{"formula": "single missing O atom in a stack of monoclinic HfO2(010) between two TiN(001) electrodes with 3.7 further O atoms per nm²", "case": "interface #1, 10.0 Å from the electrode's outermost atomic layer, in the monoclinic phase of HfO2, CN = 3 (Hf), 9.4×10¹³/cm²", "xc": "HSE06 hybrid DFT", "remark": "one site in one model; another charge is nearly as low", "q at EF of the electrode [e]": 1, "ΔN_Bader of the electrode due to the defect (positive for electrons gained)": 0.58, "shortest Hf···Hf distance across the vacancy site [Å]": 3.44}